Simulation summary

crystal	method	remark	result
dissociative electron attachment to gas-phase NbH yielding H⁻ and Nb	PBE0-D3(BJ)//ωB97X-D3(BJ)	not checked against measurements	thermodynamic threshold energy at 0 K 1.96 eV
the reaction Mo(PF3)3* → Mo(PF3)2* + PF3* on Si-terminated tetragonal MoSi2(112)	harmonic transition-state theory on r2SCAN+rVV10//rev-vdW-DF2	the same calculation in rev-vdW-DF2 missed its lab check on barriers	log10 of the forward rate coefficient in s⁻¹ at 200 °C 2.5; log10 of the forward rate coefficient in s⁻¹ at 300 °C 4.5; log10 of the forward rate coefficient in s⁻¹ at 400 °C 6.0; log10 of the reverse rate constant in s⁻¹ at 300 °C, per site at unit coverages 6.8